Crystal, Space group, System, Method, Magnetic moment [Bohr magnetons per atom]
Al6Cu2NiMn3, P2/m, pressurized to 6 GPa, DFT-PBE, 0.49